compound; case; theory; remark; result
the reaction Ru(cyclo[C(C(CH3)2)CHCHC(CH3)CHCH])* → Ru* + cyclo[C(C(CH3)2)CHCHC(CH3)CHCH]* on Ru(10-11); -; harmonic transition-state theory on optB88-vdW//rev-vdW-DF2; the same calculation in rev-vdW-DF2 missed its lab check on barriers; "log10 of the forward rate constant in s⁻¹ (200 °C) -0.6; log10 of the forward rate constant in s⁻¹ (300 °C) 1.6; log10 of the forward rate constant in s⁻¹ (400 °C) 3.2; log10 of the backward rate constant in s⁻¹ (300 °C, per site at unit coverages) -0.2"
gas-phase reaction SiH2(CH3)2 → SiHCH3 + CH4; -; RPBE//PBE0-D3(BJ); the same calculation in ωB97M-V missed its lab check on main-group barriers; activation enthalpy at 298 K (one step) 274.1 kJ/mol
single N adatom on uncoated AlN(10-10); -; PBEsol; not checked against measurements; adsorption energy from the free atom (negative if bound) -3.108 eV
clean copper (111) surface; reaction Mo(NMe2)4 → Mo(NMe2)3* + NMe2* (Mo(NMe2)4 = tetrakis(dimethylamido)molybdenum), lateral cell area 0.88 nm², under 10 Pa of gas; transition-state theory on r2SCAN+rVV10; "this method missed its lab check on sticking probabilities; crowded by its periodic images; the saddle may be that of another motion"; "log10 of the prefactor of the reaction from the adsorbed state in s⁻¹ (250 °C) 13.8; log10 of the rate constant of the reaction from the adsorbed state in s⁻¹ (250 °C) 8.7"
CH3N adsorption on Si-terminated MnP-type RhSi(011), axes ordered b < a < c; -; rev-vdW-DF2; -; "shortest bond from adsorbate N to surface Si 1.69 Å; shortest bond from adsorbate N to surface Rh 2.15 Å; longest C-H bond length within the adsorbate 1.12 Å; C-N bond length within the adsorbate 1.43 Å"
reaction Al(hfac)I2* → Al(hfac)I* + I* on Al-terminated θ-CuAl2(001); hfac: hexafluoroacetylacetonate; harmonic transition-state theory on r2SCAN+rVV10//rev-vdW-DF2; "the same calculation in rev-vdW-DF2 missed its lab check on barriers; an earlier saddle may be higher"; "log10 of the backward rate constant in s⁻¹ (300 °C, per site at unit coverages) 10.6; log10 of the reaction probability per collision from the gas (300 °C) 0.0"
Ti in place of one Pt atom 2.3 Å below the Pt(111) surface; -; rev-vdW-DF2; -; "height of Ti above the clean surface's top atoms -2.20 Å; displacement of Ti from the lattice site 0.10 Å; distance from Ti to the nearest Pt 2.69 Å; Bader charge of Ti 1.58 e; largest displacement of a host atom 0.09 Å"
TaCl2 adsorbed on Si-terminated TaSi2(10-12); -; rev-vdW-DF2; -; "shortest bond from adsorbate Ta to surface Si 2.56 Å; shortest bond from adsorbate Ta to surface Ta 3.03 Å; shortest bond from adsorbate Cl to surface Ta 2.63 Å; longest Ta-Cl bond length within the adsorbate 2.52 Å"
gaseous Zn(NMe2)2; -; PBE0-D3(BJ); -; "dipole moment 0.02 D; HOMO energy -5.71 eV; calculated HOMO-LUMO gap 5.30 eV; zero-point energy 426.5 kJ/mol; standard entropy at 298 K 416 J/(mol K); harmonic wavenumber of the strongest infrared band 2952 cm-1"
amorphous InGaZnO4 of low density (5.24 g/cm³); "Ga atom (with a share of the trapped electrons; neighbours O at 1.85, 1.92 and 1.93 Å; nearest metal Ga at 2.42 Å; 3.63 Å from the defect) at interstitial H (charge -1; as a hydroxyl; nearest metals Zn at 2.5 Å, Ga at 2.7 Å, In at 2.9 Å, Ga at 3.3 Å and Ga at 3.6 Å)"; r2SCAN; "such values missed their lab check; a learned potential made the glass; metals trap two of the electrons, and in HSE06 such forms are almost never as stable as charge +1; includes a lasting rearrangement of the glass"; "quadrupole coupling C_Q of ⁷¹Ga -29.7 MHz; field-gradient asymmetry η 0.11"
aqueous-phase scission of the gallium–nitrogen bond in GaCl2(H2O)-NH2 (a molecular model for GaN) by HF; 3 additional explicit waters, etchant concentration 1 mol/L, via initial coordination of the entering group to the metal; PBE0-D3(BJ)/SMD//B3LYP-D4; "this method missed its lab check; the change with temperature is unreliable; the metal has fewer neighbors than in many solids, so may react far more easily than its film; the metal may hold too few waters; ωB97M-V's barriers on metals are below measured ones"; log10 of the Eyring rate per bond in s⁻¹ (80 °C, 1 mol/L of etchant) 4.2
polar Pca2₁ phase of HfO2 with 9.38 cat.% Si; 0 GPa, Hf29Si3O64 quasirandom supercell, single configuration; PBEsol; "not checked against measurements; the cell is held, and may deform if free"; mean optical permittivity 4.99